crystal  symmetry  case  method  remark  result
Zn2Ag3  C2/m  -  HSE06 hybrid DFT  doubtful: the k-mesh, or the interpolation on it, may be too coarse  density of states within about 0.4 eV of the Fermi level 0.222 states/eV per atom
BiPd6Ta  P4/mmm, #123  Pt replacing Pd (next to 8 Pd and 4 Ta), 1 out of 24  HSE12s  -  density of states within about 0.4 eV of the Fermi level 0.442 states/eV per atom
Ga3AlHf8S2  P1, #1  -  r2SCAN meta-GGA  -  density of states within about 0.4 eV of the Fermi level 0.548 states/eV per atom; energy of mixing from Hf4Ga2S and Hf4Al2S in the C2/m structure 3.127 meV/atom
Ir3Ba2O8  C2/m, #12  -  DFT-LDA  -  density of states within about 0.4 eV of the Fermi level 0.466 states/eV per atom
Fe4TaSc  F-43m, #216  Nb replacing Ta, 1 out of 4  HISS  -  density of states within about 0.4 eV of the Fermi level 0.286 states/eV per atom; spin polarisation near the Fermi level 68.57 %; net spin moment of the cell 32 μB; largest spin moment on one atom 3.026 μB
Sn2GaAg  P4/mmm, #123  Ge replacing Sn, 5% Ge doping  TM  doubtful  density of states within about 0.4 eV of the Fermi level 0.370 states/eV per atom
Ta6OsRu  P4/mmm  -  DFT (PBEsol)  -  density of states within about 0.4 eV of the Fermi level 0.538 states/eV per atom; energy of mixing from Ta3Ru and Ta3Os in the P4/mmm structure -2.274 meV/atom
VTa9Ge6  Amm2, #38  neutral vacancy on the Ta sublattice (next to 6 Ge, 7 Ta and 1 V), 32-site supercell  HSE06 hybrid DFT  -  density of states within about 0.4 eV of the Fermi level 0.378 states/eV per atom
Sc2PBi  R-3m, #166  -  DFT (PBEsol)  -  density of states within about 0.4 eV of the Fermi level 0.531 states/eV per atom
TiRh3  Pm-3m  As substituting for Ti, 1 in 8  DFT (PBEsol)  -  density of states within about 0.4 eV of the Fermi level 0.842 states/eV per atom
L12 GaFe3  -  Hg replacing Ga, 25% Hg doping  r2SCAN meta-GGA  -  density of states within about 0.4 eV of the Fermi level 0.588 states/eV per atom; spin polarisation near the Fermi level -51.22 %; net spin moment of the cell 30.14 μB; largest spin moment on one atom 2.673 μB
BiPtBa  P-6m2, #187  neutral H interstitial, 24-site supercell  DFT (PBEsol)  -  density of states within about 0.4 eV of the Fermi level 0.621 states/eV per atom
Al8Co2Fe  Immm, #71  -  MVS  not the ground state  density of states within about 0.4 eV of the Fermi level 0.269 states/eV per atom; spin polarisation near the Fermi level -7.19 %; largest spin moment on one atom 1.830 μB
B2 RuV  Pm-3m, #221  Y replacing vanadium, 1 out of 16  r²SCAN+SOC  doubtful  density of states within about 0.4 eV of the Fermi level 1.356 states/eV per atom
IrZnGa4  I4/mcm  -  HSE06 hybrid DFT  -  density of states within about 0.4 eV of the Fermi level 0.344 states/eV per atom
Au5Pt5Ba2  Pmmm, #47  -  HLE17  -  density of states within about 0.4 eV of the Fermi level 0.305 states/eV per atom
L12 AgPt3  -  Pb replacing Ag, 25% Pb doping  SCAN  -  density of states within about 0.4 eV of the Fermi level 0.794 states/eV per atom
Ru2Ni3CuAl6  P4mm  neutral Ni-on-Cu antisite, 48-atom cell  r²SCAN+rVV10  -  density of states within about 0.4 eV of the Fermi level 0.420 states/eV per atom
Ga12NiLu4  Im-3m, #229  -  r2SCAN meta-GGA  doubtful  density of states within about 0.4 eV of the Fermi level 0.208 states/eV per atom
Pd4La2P3  C2, #5  -  HSE06 hybrid DFT  -  density of states within about 0.4 eV of the Fermi level 0.178 states/eV per atom
Nb3B2  P4/mbm, #127  -  DFT-LDA  -  density of states within about 0.4 eV of the Fermi level 0.319 states/eV per atom
AlMoV2  P4_2/mmc, #131  Ta replacing Mo, 1 out of 8  DFT (PBEsol)  -  density of states within about 0.4 eV of the Fermi level 1.214 states/eV per atom
ZnCuPt2  I4/mmm, #139  neutral Zn antisite on the Pt site, 32-site supercell  DFT (PBEsol)  -  density of states within about 0.4 eV of the Fermi level 0.380 states/eV per atom
Ba2Ti2O5  P4/mmm  neutral Ba-on-Ti antisite, 36-atom cell  HSE06 hybrid DFT  -  density of states within about 0.4 eV of the Fermi level 0.233 states/eV per atom
Ta2Hf3S5Se5  P3m1, #156  As replacing S (site 1 of 5), 1 out of 15  r²SCAN+D3(BJ)  -  density of states within about 0.4 eV of the Fermi level 0.300 states/eV per atom
VMo3S3Se5  P3m1, #156  Sb replacing Se (site 4 of 5), 1 out of 15  HSE06+D3(BJ)  -  density of states within about 0.4 eV of the Fermi level 0.156 states/eV per atom; largest spin moment on one atom 1.189 μB
Al4CuTi5  P4/mmm, #123  neutral vacancy on the Cu sublattice, 40-site supercell  DFT-LDA  -  density of states within about 0.4 eV of the Fermi level 0.943 states/eV per atom
D024 Pd3Ti  P6_3/mmc, #194  vanadium replacing Ti (site 2 of 2), 1 out of 12  DFT (PBEsol)  -  density of states within about 0.4 eV of the Fermi level 0.469 states/eV per atom; spin polarisation near the Fermi level 23.90 %; net spin moment of the cell 1.826 μB; largest spin moment on one atom 1.497 μB
ZnC  P6_3/mmc, #194  -  DFT-LDA  -  density of states within about 0.4 eV of the Fermi level 0.140 states/eV per atom
Sc4Te4Se  C2/m  Br substituting for Te (5-fold site), 1 in 12  DFT (PBEsol)  -  density of states within about 0.4 eV of the Fermi level 0.455 states/eV per atom
Pt2YGe2  Cmme, #67  As replacing Ge (4-fold site), 1 out of 12  DFT (PBEsol)  -  density of states within about 0.4 eV of the Fermi level 0.508 states/eV per atom
Cu3InO2  Pccm, #49  neutral Cu antisite on the In site, 24-site supercell  vdW-DF  -  density of states within about 0.4 eV of the Fermi level 0.160 states/eV per atom